[HSE06 on r2SCAN+rVV10 geometries] polar orthorhombic (Pca21) Hf0.5Zr0.5O2 with Al on 6.25% of the cation sites and Ta on 6.25% of the cation sites, (001) film at -2% biaxial strain, one quasi-random Hf14Zr14Al2Ta2O64 cell, uniform polarization reversal with the polar and spacer layers swapping roles (remark: not checked against measurements): switching barrier = 67.2 meV per formula unit
[GGA-PBEsol] Cd-doped wurtzite ZnO with Cd on 8.33% of cation sites, (0001) film at 0% biaxial strain, one quasi-random Zn44Cd4O48 cell, lowest unconstrained path found for polarization reversal in 48 formula units (remark: not checked against measurements): switching barrier = 57.2 meV per formula unit
[r2SCAN+rVV10] wz-GaN:Sr,Si with 4.17% Sr and 4.17% Si as percentages of all cation sites, stress-free, one quasi-random Ga44Sr2Si2N48 cell, uniform polarization reversal through the layered hexagonal structure (remark: not checked against measurements): switching barrier = 489.5 meV per formula unit, energy of the reversed state relative to the start, with the dopants left in place = 2.4 meV per formula unit, spontaneous polarization (half the charge switched along c) = 132.6 μC/cm²
[HSE06 on r2SCAN+rVV10 geometries] O-deficient orthorhombic Pca2_1 HfO2 with uncompensated vacancies on 3.12% of the O sites, (001) film at -2% biaxial strain, Hf32O62 cell, uniform polarization reversal through the tetragonal structure (remark: not checked against measurements): switching barrier = 73.6 meV per formula unit
[LDA] polar orthorhombic HfO2 (space group Pca2_1) with 6.25% of the cations replaced by Al and 6.25% by Ta, (001) film at 0% biaxial strain, one quasi-random Hf28Al2Ta2O64 cell, uniform polarization reversal with oxygen crossing the cation planes, through Pbcm (remark: not checked against measurements): switching barrier = 157.6 meV per formula unit, energy of the reversed state relative to the start, with the dopants left in place = 2.3 meV per formula unit, spontaneous polarization (half the charge switched along c) = 72.5 μC/cm²
[HSE06 on r2SCAN+rVV10 geometries] polar orthorhombic HfO2 (space group Pca2_1) with 6.25% of the cations replaced by La and 6.25% by Nb, (001) film at -2% biaxial strain, one quasi-random Hf28La2Nb2O64 cell, lowest unconstrained path found for polarization reversal in 32 formula units (remark: not checked against measurements): switching barrier = 33.4 meV per formula unit
[r²SCAN] polar orthorhombic (Pca21) ZrO2 with Ca on 6.25% of the cation sites and Mo on 6.25% of the cation sites, stress-free, one quasi-random Zr28Ca2Mo2O64 cell, lowest unconstrained path found for polarization reversal in 32 formula units (remark: not checked against measurements; the path passes a structure below both polar states; its saddle is one of uniform reversal): switching barrier = 4.3 meV per formula unit
[r²SCAN] Pca2₁ HfO2 with 6.25% Y on cation sites, compensated by vacancies on 1.56% of O sites, (111) film at +1% biaxial strain, one quasi-random Hf30Y2O63 cell, uniform polarization reversal with the polar and spacer layers swapping roles (remark: not checked against measurements; another path to the same state is lower): switching barrier = 65.5 meV per formula unit
[LDA] wz-GaN:Ca,Sn with 16.7% Ca and 16.7% Sn as percentages of all cation sites, stress-free, one quasi-random Ga32Ca8Sn8N48 cell, uniform polarization reversal through the layered hexagonal structure (remark: not checked against measurements): switching barrier = 301.0 meV per formula unit, energy of the reversed state relative to the start, with the dopants left in place = -2.3 meV per formula unit, spontaneous polarization (half the charge switched along c) = 121.9 μC/cm²
[GGA-PBEsol] polar orthorhombic (Pca21) Hf0.5Zr0.5O2 with Ce on 12.5% of the cation sites, (111) film at +2% biaxial strain, one quasi-random Hf14Zr14Ce4O64 cell, uniform polarization reversal through the tetragonal structure (remark: not checked against measurements): switching barrier = 26.7 meV per formula unit, energy of the reversed state relative to the start, with the dopants left in place = -4.2 meV per formula unit, spontaneous polarization (half the charge switched along c) = 43.1 μC/cm²
[GGA-PBEsol] polar orthorhombic Hf0.5Zr0.5O2 (space group Pca2_1) with 6.25% of the cations replaced by Y and 6.25% by Ta, (001) film at -2% biaxial strain, one quasi-random Hf14Zr14Y2Ta2O64 cell, uniform polarization reversal with oxygen crossing the cation planes, through Pbcm (remark: not checked against measurements): switching barrier = 127.7 meV per formula unit, energy of the reversed state relative to the start, with the dopants left in place = -0.2 meV per formula unit, spontaneous polarization (half the charge switched along c) = 66.2 μC/cm²
[LDA] Pca2₁ HfO2 with 6.25% Gd on cation sites, compensated by vacancies on 1.56% of O sites, (111) film at -2% biaxial strain, one quasi-random Hf30Gd2O63 cell, lowest unconstrained path found for polarization reversal in 32 formula units (remark: not checked against measurements): switching barrier = 38.0 meV per formula unit
[LDA] Pca2₁ Hf0.5Zr0.5O2 with 12.5% Ga on cation sites, compensated by vacancies on 3.12% of O sites, (001) film at 0% biaxial strain, one quasi-random Hf14Zr14Ga4O62 cell, lowest unconstrained path found for polarization reversal in 32 formula units (remark: not checked against measurements): switching barrier = 58.7 meV per formula unit
[LDA] Sc-substituted wurtzite Zn0.67Mg0.33O (cation-site fraction 8.33%) with compensating cation vacancies (cation-site fraction 4.17%), stress-free, one quasi-random Zn26Mg16Sc4O48 cell, lowest unconstrained path found for polarization reversal in 48 formula units (remark: not checked against measurements; its saddle is one of uniform reversal): switching barrier = 15.0 meV per formula unit
[LDA] polar orthorhombic HfO2 (space group Pca2_1) with 6.25% of the cations replaced by Y and 6.25% by Nb, (001) film at 0% biaxial strain, one quasi-random Hf28Y2Nb2O64 cell, uniform polarization reversal through the tetragonal structure (remark: not checked against measurements): switching barrier = 64.0 meV per formula unit, energy of the reversed state relative to the start, with the dopants left in place = -3.2 meV per formula unit, spontaneous polarization (half the charge switched along c) = 56.4 μC/cm²
[LDA] nitrogen-doped polar orthorhombic HfO2 (space group Pca2_1), N on 3.12% of anion sites, compensating V_O on 1.56% of O sites, (001) film at 0% biaxial strain, Hf32O61N2 cell, uniform polarization reversal with oxygen crossing the cation planes, through Pbcm (remark: not checked against measurements): switching barrier = 180.5 meV per formula unit, energy of the reversed state relative to the start, with the dopants left in place = 20.8 meV per formula unit, spontaneous polarization (half the charge switched along c) = 67.1 μC/cm²
[r2SCAN+rVV10] Pca2₁ HfO2 with 12.5% La on cation sites, compensated by vacancies on 3.12% of O sites, (001) film at +2% biaxial strain, one quasi-random Hf28La4O62 cell, uniform polarization reversal with oxygen crossing the cation planes, through Pbcm (remark: not checked against measurements; the polar phase is strongly distorted; includes an atom's hop to another site): switching barrier = 177.4 meV per formula unit, energy of the reversed state relative to the start, with the dopants left in place = 49.4 meV per formula unit, spontaneous polarization (half the charge switched along c) = 77.3 μC/cm²
[HSE06 on r2SCAN+rVV10 geometries] polar orthorhombic (Pca21) HfO2 with Y on 6.25% of the cation sites, Gd on 6.25% of the cation sites and compensating vacancies on 3.12% of the O sites, stress-free, one quasi-random Hf28Y2Gd2O62 cell, uniform polarization reversal with oxygen crossing the cation planes, through Pbcm (remark: not checked against measurements): switching barrier = 204.7 meV per formula unit
[r²SCAN] wz-AlN:Mg,Hf with 8.33% Mg and 8.33% Hf as percentages of all cation sites, (0001) film at +2% biaxial strain, one quasi-random Al40Mg4Hf4N48 cell, lowest unconstrained path found for polarization reversal in 48 formula units (remark: not checked against measurements): switching barrier = 68.7 meV per formula unit
[r2SCAN+rVV10] wz-GaN:Be,Sn with 8.33% Be and 8.33% Sn as percentages of all cation sites, stress-free, one quasi-random Ga40Be4Sn4N48 cell, lowest unconstrained path found for polarization reversal in 48 formula units (remark: not checked against measurements): switching barrier = 112.8 meV per formula unit
[r²SCAN] wurtzite AlN with Zn on 16.7% of the cation sites and Hf on 16.7% of the cation sites, (0001) film at +1% biaxial strain, one quasi-random Al32Zn8Hf8N48 cell, uniform polarization reversal through the layered hexagonal structure (remark: not checked against measurements): switching barrier = 262.4 meV per formula unit, energy of the reversed state relative to the start, with the dopants left in place = -7.6 meV per formula unit, spontaneous polarization (half the charge switched along c) = 115.0 μC/cm²
[HSE06 on r2SCAN+rVV10 geometries] polar orthorhombic (Pca21) HfO2 with N on 3.12% of the anion sites and H on 3.12% of the anion sites, stress-free, Hf32O60N2H2 cell, uniform polarization reversal with oxygen crossing the cation planes, through Pbcm (remark: not checked against measurements): switching barrier = 188.0 meV per formula unit
[r2SCAN+rVV10] polar orthorhombic (space group No. 29) HfO2 co-substituted with Gd (12.5% of cation sites) and Si (6.25% of cation sites) plus compensating O-site vacancies (3.12% of O sites), stress-free, one quasi-random Hf26Gd4Si2O62 cell, lowest unconstrained path found for polarization reversal in 32 formula units (remark: not checked against measurements; the polar phase is strongly distorted; the path passes a structure below both polar states): switching barrier = 22.4 meV per formula unit
[GGA-PBEsol] In-doped wurtzite GaN with In on 16.7% of cation sites, (0001) film at +2% biaxial strain, one quasi-random Ga40In8N48 cell, lowest unconstrained path found for polarization reversal in 48 formula units (remark: not checked against measurements): switching barrier = 100.1 meV per formula unit
[GGA-PBEsol] polar orthorhombic ZrO2 (space group Pca2_1) with 6.25% of the cations replaced by Sc and 6.25% by V, stress-free, one quasi-random Zr28Sc2V2O64 cell, lowest unconstrained path found for polarization reversal in 32 formula units (remark: not checked against measurements): switching barrier = 8.4 meV per formula unit
[r²SCAN] polar orthorhombic (Pca21) Hf0.5Zr0.5O2 with Ag on 6.25% of the cation sites and compensating vacancies on 4.69% of the O sites, stress-free, one quasi-random Hf15Zr15Ag2O61 cell, uniform polarization reversal with oxygen crossing the cation planes, through Pbcm (remark: not checked against measurements): switching barrier = 178.1 meV per formula unit, energy of the reversed state relative to the start, with the dopants left in place = 21.4 meV per formula unit, spontaneous polarization (half the charge switched along c) = 66.4 μC/cm²
[GGA-PBEsol] polar orthorhombic Hf0.5Zr0.5O2 (space group Pca2₁), (101) film at -2% biaxial strain, one quasi-random Hf16Zr16O64 cell, uniform polarization reversal with oxygen crossing the cation planes, through Pbcm (remark: not checked against measurements): switching barrier = 130.6 meV per formula unit, spontaneous polarization (half the charge switched along c) = 65.3 μC/cm²
[HSE06 on r2SCAN+rVV10 geometries] Ge-substituted wurtzite ZnO (cation-site fraction 2.08%) with compensating cation vacancies (cation-site fraction 2.08%), stress-free, one quasi-random Zn46GeO48 cell, lowest unconstrained path found for polarization reversal in 48 formula units (remark: not checked against measurements): switching barrier = 48.0 meV per formula unit
[HSE06 on r2SCAN+rVV10 geometries] wz-AlN:B,Y with 4.17% B and 4.17% Y as percentages of all cation sites, stress-free, one quasi-random Al44B2Y2N48 cell, uniform polarization reversal through the layered hexagonal structure (remark: not checked against measurements): switching barrier = 259.7 meV per formula unit
[r2SCAN+rVV10] polar orthorhombic (Pca21) Hf0.5Zr0.5O2 with Sr on 3.12% of the cation sites and compensating vacancies on 1.56% of the O sites, (111) film at -3% biaxial strain, one quasi-random Zr16Hf15SrO63 cell, lowest unconstrained path found for polarization reversal in 32 formula units (remark: not checked against measurements): switching barrier = 22.3 meV per formula unit
[r2SCAN+rVV10] wz-AlN:Mg,Sn with 8.33% Mg and 8.33% Sn as percentages of all cation sites, stress-free, one quasi-random Al40Mg4Sn4N48 cell, lowest unconstrained path found for polarization reversal in 48 formula units (remark: not checked against measurements): switching barrier = 86.6 meV per formula unit
[r2SCAN+rVV10] Pca2₁ Hf0.5Zr0.5O2 with 6.25% Ca on cation sites, compensated by vacancies on 3.12% of O sites, (001) film at +2% biaxial strain, one quasi-random Hf15Zr15Ca2O62 cell, uniform polarization reversal with oxygen crossing the cation planes, through Pbcm (remark: not checked against measurements): switching barrier = 144.7 meV per formula unit, energy of the reversed state relative to the start, with the dopants left in place = 1.4 meV per formula unit, spontaneous polarization (half the charge switched along c) = 66.1 μC/cm²